Measurements on B2O3 (amorphous) find a thermal conductivity of 0.58 W/(m K) (300 K). Within Boltzmann equation in r²SCAN, B2O3-I (temperature: 300) is found to have an orientationally averaged κ_lat at room temperature from r2SCAN of 9.28 W/m-K, a 300 K lattice thermal conductivity (LTC) in the lowest-κ direction from r2SCAN Boltzmann transport calculations of 4.92 W/m-K, a ratio of κL in the most conductive direction to that in the least conductive at room temperature (Boltzmann transport, r²SCAN) of 2.33, a mean relative phonon linewidth at room temperature (BTE, r2SCAN) of 1.10 % and a proportion of κL due to wave-like phonon tunnelling at room temperature (Boltzmann equation, r2SCAN) of 4.00 %. LaCsSiO4 (space group P212121) (temperature: 300) was studied in Boltzmann equation in r²SCAN, where its orientationally averaged κ_lat at room temperature from r2SCAN equals 0.77 W/m-K, its 300 K lattice thermal conductivity (LTC) in the lowest-κ direction from r2SCAN Boltzmann transport calculations equals 0.74 W/m-K, its ratio of κL in the most conductive direction to that in the least conductive at room temperature (Boltzmann transport, r²SCAN) equals 1.08, its mean relative phonon linewidth at room temperature (BTE, r2SCAN) equals 5.00 % and its proportion of κL due to wave-like phonon tunnelling at room temperature (Boltzmann equation, r2SCAN) equals 42.00 %. Ir2CdO4 (space group Fd-3m) (temperature: 300) was studied in Boltzmann equation in r²SCAN, where its orientationally averaged κ_lat at room temperature from r2SCAN equals 26.2 W/m-K, its 300 K lattice thermal conductivity (LTC) in the lowest-κ direction from r2SCAN Boltzmann transport calculations equals 26.22 W/m-K, its ratio of κL in the most conductive direction to that in the least conductive at room temperature (Boltzmann transport, r²SCAN) equals 1.00, its mean relative phonon linewidth at room temperature (BTE, r2SCAN) equals 0.49 % and its proportion of κL due to wave-like phonon tunnelling at room temperature (Boltzmann equation, r2SCAN) equals 1.36 %. Within Boltzmann equation in r²SCAN, CsY2Ag3Te5 (space group Cmcm) (temperature: 300) is found to have an orientationally averaged κ_lat at room temperature from r2SCAN of 0.66 W/m-K, a 300 K lattice thermal conductivity (LTC) in the lowest-κ direction from r2SCAN Boltzmann transport calculations of 0.51 W/m-K, a ratio of κL in the most conductive direction to that in the least conductive at room temperature (Boltzmann transport, r²SCAN) of 1.70, a mean relative phonon linewidth at room temperature (BTE, r2SCAN) of 6.45 % and a proportion of κL due to wave-like phonon tunnelling at room temperature (Boltzmann equation, r2SCAN) of 27.58 %. Sr2EuMgSi2O8 (space group P21/c) (temperature: 300) was studied in Boltzmann equation in r²SCAN (remark: without scattering by spins), where its orientationally averaged κ_lat at room temperature from r2SCAN equals 1.47 W/m-K, its 300 K lattice thermal conductivity (LTC) in the lowest-κ direction from r2SCAN Boltzmann transport calculations equals 1.40 W/m-K and its ratio of κL in the most conductive direction to that in the least conductive at room temperature (Boltzmann transport, r²SCAN) equals 1.11. Be7SiN6 (space group P-4m2) (temperature: 300) was studied in Boltzmann equation in r²SCAN, where its orientationally averaged κ_lat at room temperature from r2SCAN equals 28.5 W/m-K, its 300 K lattice thermal conductivity (LTC) in the lowest-κ direction from r2SCAN Boltzmann transport calculations equals 12.71 W/m-K, its ratio of κL in the most conductive direction to that in the least conductive at room temperature (Boltzmann transport, r²SCAN) equals 2.86, its mean relative phonon linewidth at room temperature (BTE, r2SCAN) equals 0.95 % and its proportion of κL due to wave-like phonon tunnelling at room temperature (Boltzmann equation, r2SCAN) equals 3.10 %. When GaN (P63mc) is measured, the thermal conductivity is 220 W/(m K). Within Boltzmann equation in r²SCAN, zinc-blende GaN (temperature: 300) is found to have an orientationally averaged κ_lat at room temperature from r2SCAN of 224.0 W/m-K, a 300 K lattice thermal conductivity (LTC) in the lowest-κ direction from r2SCAN Boltzmann transport calculations of 224.03 W/m-K, a ratio of κL in the most conductive direction to that in the least conductive at room temperature (Boltzmann transport, r²SCAN) of 1.00, a mean relative phonon linewidth at room temperature (BTE, r2SCAN) of 0.20 % and a proportion of κL due to wave-like phonon tunnelling at room temperature (Boltzmann equation, r2SCAN) of 1.00 %. Within Boltzmann equation in r²SCAN, BeSeO4 (space group I-4) (temperature: 300) is found to have an orientationally averaged κ_lat at room temperature from r2SCAN of 17.5 W/m-K, a 300 K lattice thermal conductivity (LTC) in the lowest-κ direction from r2SCAN Boltzmann transport calculations of 14.41 W/m-K, a ratio of κL in the most conductive direction to that in the least conductive at room temperature (Boltzmann transport, r²SCAN) of 1.33, a mean relative phonon linewidth at room temperature (BTE, r2SCAN) of 1.10 % and a proportion of κL due to wave-like phonon tunnelling at room temperature (Boltzmann equation, r2SCAN) of 0.69 %. Within Boltzmann equation in r²SCAN, WBe4O7 (space group F-43m) (temperature: 300) is found to have an orientationally averaged κ_lat at room temperature from r2SCAN of 43.21 W/m-K, a 300 K lattice thermal conductivity (LTC) in the lowest-κ direction from r2SCAN Boltzmann transport calculations of 43.21 W/m-K, a ratio of κL in the most conductive direction to that in the least conductive at room temperature (Boltzmann transport, r²SCAN) of 1.00, a r2SCAN average phonon linewidth-to-frequency ratio at room temperature of 0.6 % and a proportion of κL due to wave-like phonon tunnelling at room temperature (Boltzmann equation, r2SCAN) of 1.68 %. W3Mg2O8 (space group P63mc) (temperature: 300) was studied in Boltzmann equation in r²SCAN, where its orientationally averaged κ_lat at room temperature from r2SCAN equals 19.7 W/m-K, its 300 K lattice thermal conductivity (LTC) in the lowest-κ direction from r2SCAN Boltzmann transport calculations equals 11.32 W/m-K, its ratio of κL in the most conductive direction to that in the least conductive at room temperature (Boltzmann transport, r²SCAN) equals 2.11, its mean relative phonon linewidth at room temperature (BTE, r2SCAN) equals 0.70 % and its proportion of κL due to wave-like phonon tunnelling at room temperature (Boltzmann equation, r2SCAN) equals 1.00 %. Within Boltzmann equation in r²SCAN, GaGeP (space group P3m1) (temperature: 300) is found to have an orientationally averaged κ_lat at room temperature from r2SCAN of 44.6 W/m-K, a 300 K lattice thermal conductivity (LTC) in the lowest-κ direction from r2SCAN Boltzmann transport calculations of 37.55 W/m-K, a ratio of κL in the most conductive direction to that in the least conductive at room temperature (Boltzmann transport, r²SCAN) of 1.28, a mean relative phonon linewidth at room temperature (BTE, r2SCAN) of 0.50 % and a proportion of κL due to wave-like phonon tunnelling at room temperature (Boltzmann equation, r2SCAN) of 0.00 %. Within Boltzmann equation in r²SCAN, Bi2Ni2TiMg (space group I-42d) (temperature: 300) is found to have an orientationally averaged κ_lat at room temperature from r2SCAN of 6.84 W/m-K, a 300 K lattice thermal conductivity (LTC) in the lowest-κ direction from r2SCAN Boltzmann transport calculations of 6.57 W/m-K, a ratio of κL in the most conductive direction to that in the least conductive at room temperature (Boltzmann transport, r²SCAN) of 1.06, a mean relative phonon linewidth at room temperature (BTE, r2SCAN) of 0.70 % and a proportion of κL due to wave-like phonon tunnelling at room temperature (Boltzmann equation, r2SCAN) of 2.00 %.